Calculated properties

When Sr2CaV2O8 [#166] is calculated with DFT (r2SCAN), the elastic tensor component C11 is 133 GPa, the elastic tensor component C12 is 53.5 GPa, the elastic tensor component C13 is 72.8 GPa, the elastic tensor component C33 is 223 GPa, the elastic tensor component C44 is 24.4 GPa and the elastic tensor component C14 is 0.7 GPa.
When Zr3Cu4Ga4 [Immm] is calculated with DFT (r2SCAN), the enthalpy of formation is -0.48 eV/atom.